{"formula": "Eu6Cl3F11", "sg": "Pm", "xc": "DFT (r2SCAN)", "formation energy per atom [eV atom⁻¹]": -3.89}
{"formula": "orthorhombic Y2Pt5Ga4", "sg": "Pnnm", "xc": "DFT (r2SCAN)", "formation energy per atom [eV atom⁻¹]": -1.00}
{"formula": "orthorhombic Co3NiPt5", "sg": "Imm2", "xc": "DFT (r2SCAN)", "formation energy per atom [eV atom⁻¹]": -0.13}
{"formula": "monoclinic RbNbOBr4", "sg": "C2", "xc": "r²SCAN+rVV10", "formation energy per atom [eV atom⁻¹]": -1.71}
{"formula": "orthorhombic La2Ni3PdSb4", "sg": "Pccm", "xc": "DFT (r2SCAN)", "formation energy per atom [eV atom⁻¹]": -0.81}
{"formula": "monoclinic InAlSi2Se4S2", "sg": "C2", "xc": "r²SCAN+rVV10", "formation energy per atom [eV atom⁻¹]": -0.71}
{"formula": "monoclinic V7S12", "sg": "C2/m", "xc": "DFT (r2SCAN)", "formation energy per atom [eV atom⁻¹]": -1.11}
{"formula": "tetragonal CsGaSi2As4", "sg": "I-4m2", "xc": "HSE06+D3", "formation energy per atom [eV atom⁻¹]": -0.23}
{"formula": "Nb7Ir22Zn7", "sg": "C2/m", "xc": "DFT (r2SCAN)", "formation energy per atom [eV atom⁻¹]": -0.52}
{"formula": "monoclinic Cs6YSb3", "sg": "P21/m", "xc": "r²SCAN+rVV10", "formation energy per atom [eV atom⁻¹]": -0.68}
{"formula": "monoclinic Li3TlGa2O6", "sg": "Pc", "xc": "r²SCAN+rVV10", "formation energy per atom [eV atom⁻¹]": -1.92}
{"formula": "rhombohedral Li12Ge2S5", "sg": "R-3m", "xc": "r²SCANh", "formation energy per atom [eV atom⁻¹]": -1.26}
{"formula": "KBa4C12H8", "sg": "P-3m1", "xc": "r²SCAN+rVV10", "formation energy per atom [eV atom⁻¹]": -0.28}
{"formula": "P", "sg": "P21/m", "observed": "P (red, triclinic): formation enthalpy = -17.6 kJ/mol (298 K)", "xc": "hybrid DFT (HSE06)", "formation energy per atom [eV atom⁻¹]": -0.02}
{"formula": "IrBe", "sg": "P-6m2", "xc": "DFT (r2SCAN)", "formation energy per atom [eV atom⁻¹]": -0.46}
{"formula": "monoclinic Hf3NbSi6As2", "sg": "C2/m", "xc": "DFT (r2SCAN)", "formation energy per atom [eV atom⁻¹]": -0.63}
{"formula": "tetragonal SrBiO3", "sg": "P42/n", "xc": "DFT (r2SCAN)", "formation energy per atom [eV atom⁻¹]": -1.97}
{"formula": "triclinic K2BaGe4B14N14", "sg": "P1", "xc": "DFT (r2SCAN)", "formation energy per atom [eV atom⁻¹]": -1.16}
{"formula": "trigonal Gd3BiO6", "sg": "P-3m1", "xc": "DFT (r2SCAN)", "formation energy per atom [eV atom⁻¹]": -3.06}
{"formula": "orthorhombic ZnSbO3F", "sg": "Pca21", "xc": "r²SCAN+rVV10", "formation energy per atom [eV atom⁻¹]": -1.84}
{"formula": "monoclinic Cd30SnSe22S10", "sg": "Cm", "xc": "r²SCAN+rVV10", "formation energy per atom [eV atom⁻¹]": -0.71}
{"formula": "monoclinic Mg2Zn22S23", "sg": "Pm", "xc": "DFT (r2SCAN)", "formation energy per atom [eV atom⁻¹]": -0.98}
{"formula": "m-LaVO4", "xc": "hybrid DFT (HSE06)", "formation energy per atom [eV atom⁻¹]": -3.13}
{"formula": "orthorhombic BiIn2O2F5", "sg": "Pnma", "xc": "r²SCAN+rVV10", "formation energy per atom [eV atom⁻¹]": -2.43}
{"formula": "triclinic CoSc4AlNb6O24", "sg": "P-1", "xc": "DFT (r2SCAN)", "formation energy per atom [eV atom⁻¹]": -3.10}
{"formula": "B2 AgCd", "observed": "formation enthalpy = -10.9 kJ/mol (298 K)", "xc": "r²SCAN+rVV10", "formation energy per atom [eV atom⁻¹]": -0.07}
{"formula": "trigonal Ge2As2Te5", "sg": "P-3m1", "xc": "r²SCAN+D4", "formation energy per atom [eV atom⁻¹]": 0.00}
{"formula": "monoclinic Nd5Er9Pt6", "sg": "Cm", "xc": "DFT (r2SCAN)", "formation energy per atom [eV atom⁻¹]": -0.90}
{"formula": "triclinic W4SbAs2Se8", "sg": "P-1", "xc": "r²SCAN+D4", "formation energy per atom [eV atom⁻¹]": -0.48}
{"formula": "tetragonal RaAc9Sb6Te3Se", "sg": "P4/mmm", "xc": "r²SCAN+rVV10", "formation energy per atom [eV atom⁻¹]": -1.68}
{"formula": "Sr2CaWO6", "sg": "P21/c", "xc": "PBE0", "formation energy per atom [eV atom⁻¹]": -2.86}
{"formula": "CrSi2-type TaGe2", "xc": "hybrid DFT (HSE06)", "formation energy per atom [eV atom⁻¹]": -0.28}